Computed values

ZrS2 (zirconium disulfide), 2D sheet
functional: hybrid DFT (HSE06)
ionization potential: 7.04 eV

InS (indium monosulfide), 2D sheet, +1.2% uniaxial strain along the shortest lattice vector
functional: hybrid DFT (HSE06)
ionization potential: 6.89 eV

ordered Ga4P2.5Sb0.5Bi (R3m, rhombohedral)
functional: DFT (PBEsol)
density: 5.473 g cm⁻³
average nearest-neighbor distance: 2.416 angstrom
unit cell dimension a: 4.044 angstrom
c: 80.51 angstrom
⟨d⟩ from the Bi site to its 4 NNs: 2.657 angstrom

CsCl-type TiRu, +1.6% biaxial strain parallel to (110)
functional: DFT (r2SCAN)
frequency of the lowest Γ-point optical mode (negative values denote imaginary frequencies): 211.1 cm⁻¹

θ-tantalum nitride, +3.6% axial strain in the [0001] direction
functional: DFT (PBEsol)
theoretical energy gap: 0.00 eV
experiment: unstrained TaN (ε, hexagonal B35): band gap = 0 eV (a metal, no gap)

gallium vanadium nitride (Ga3V3N8) (P-6, hexagonal), -1% biaxial strain parallel to (0001)
functional: PET-OMAD-S (machine-learned potential)
mean atomic volume: 12.7 Å3/atom

ordered Na3OBr0.5I0.5 (P4/mmm, tetragonal)
functional: SevenNet-0 (machine-learned potential)
elastic modulus C44: 21.29 GPa

HfZrS4 (P-3m1), on the lattice of HfTiS4
functional: GW (G₀W₀@LDA)
theoretical energy gap: 1.11 eV

yttrium indium aluminum nitride (Y3In4AlN8) (C222, orthorhombic), +1.5% axial strain in the [100] direction
functional: DFT (PBEsol)
theoretical direct band gap: 0.941 eV

HfSi5N8 (Pm, monoclinic), lattice fixed to that of GeSi5N8
functional: DFT (PBEsol)
theoretical energy gap: 3.01 eV

ordered Ga0.5In0.5BN2 (Cm, monoclinic)
functional: PBE0
theoretical direct band gap: 3.945 eV

titanium tin sulfide (TiSn2S6), 2D sheet
functional: LAK
ionization potential: 6.94 eV